formula & symmetry & system & functional & cell volume per atom [A^3/atom] \\
\hline
ordered Sc$_{0.5}$In$_{0.5}$N & Pm & +3% uniaxial strain along [100] & PET-OMat-S (machine-learned potential) & 12.5 \\